Hf₂WPt in P4/mmm
functional: BEEF-vdW
average volume per atom: 18.4 A^3/atom

MgZr₄N₅ in Immm, (001) in-plane biaxial strain of +1.5%
functional: hybrid DFT (HSE06)
average volume per atom: 11.9 A^3/atom